Calculated properties

At the GGA-PBEsol level, AlGaNP (11-20) (P3m1, no. 156) (3.5 Å thick film) shows a mean NN distance of 1.919 angstrom, a separation of the film's two opposite outermost atomic planes of 2.744 angstrom and a minimum interatomic distance of 1.789 angstrom. According to HSE06, NiO3Si (001) (C2/c, no. 15) (4.9 Å thick film) has a mean NN distance of 1.686 angstrom, a separation of the film's two opposite outermost atomic planes of 3.535 angstrom and a minimum interatomic distance of 1.592 angstrom. According to r²SCAN+D3(BJ), a sheet of Zr2TaSe6 (R-3) (2 layers) has a mean NN distance of 2.621 angstrom, a z_max − z_min of the atomic positions of 9.408 angstrom and an average layer spacing d_avg of 6.209 angstrom. According to r²SCAN, NiRuSc2 (110) (Fm-3m, no. 225) (8.9 Å thick film) has a mean NN distance of 2.658 angstrom, a separation of the film's two opposite outermost atomic planes of 6.801 angstrom and a minimum interatomic distance of 2.586 angstrom. According to r²SCAN, F6MnPt (10-10) (R-3, no. 148) (4.5 Å thick film) (remark: not the ground state) has a mean NN distance of 1.880 angstrom, a separation of the film's two opposite outermost atomic planes of 2.831 angstrom and a minimum interatomic distance of 1.711 angstrom. According to r²SCAN, N3YZr2 (001) (I4/mmm, no. 139) (20.9 Å thick film) has a mean NN distance of 2.247 angstrom, a separation of the film's two opposite outermost atomic planes of 18.76 angstrom and a minimum interatomic distance of 2.125 angstrom. According to HSE06, BaCl4Pb (101) (P4/mmm, no. 123) (8.2 Å thick film) has a mean NN distance of 3.018 angstrom, a separation of the film's two opposite outermost atomic planes of 6.269 angstrom and a minimum interatomic distance of 2.899 angstrom. According to r²SCAN, pyrite-type N2Pt (001) (12.0 Å thick film) has a mean NN distance of 1.590 angstrom, a separation of the film's two opposite outermost atomic planes of 10.55 angstrom and a minimum interatomic distance of 1.317 angstrom.